Calculated properties

At the MACE-MPA-0 (machine-learned potential) level, Mg3Pd4Ga2 (P-3m1) (+1.2% biaxial strain in the (0001) plane) shows a ΔE vs. the undeformed cell of 2.949 meV per atom and an average in-plane stress (tensile positive) of 2.423 GPa.
At the DFT (LDA) level, SrLi2Pd (No. 63) (on the lattice of SrMg2Pd) shows a DOS near EF (about ±0.2 eV) of 0.410 states/eV per atom.
At the vdW-DF2 level, ZrNb2Mn (P4/mmm) (+3% uniaxial strain along [110]) shows a DOS near EF (about ±0.2 eV) of 1.032 states/eV per atom, an average band velocity magnitude at EF of 3.439 10⁵ m/s, a ΔE vs. the undeformed cell of 2.351 meV per atom and a σ (uniaxial, tension positive) of 1.666 GPa.
At the DFT-PBEsol level, W2CoPtNi2 (No. 99) shows a c11 of 467.8 GPa, a c12 of 160.9 GPa, a c13 of 220.9 GPa, a c33 of 344.7 GPa, a c44 of 155.3 GPa and an isotropic Poisson ratio (VRH) of 0.329.